First-principles data

Compound & Symmetry & Functional & Calculated E_gap [eV] \\
\hline
CuBe3S4 & I-42m, tetragonal & HSE06 & 0.00 \\
Rb2AgTaSe4 & Fddd, orthorhombic & HSE06 & 2.95 \\
PtTeCl2 & C2/m & HSE06 & 2.42 \\
BeSiP2 & Pna21, orthorhombic & r²SCAN & 1.46 \\
LuTaO4 & P-1 & PBEsol & 3.79 \\
Sr2HgPb & Fm-3m, cubic & r²SCAN & 0.26 \\
BiSb3O4Br4 & Amm2 & HSE06 & 2.45 \\
LaBiO2I2 & P4mm, tetragonal & HSE06 & 2.35 \\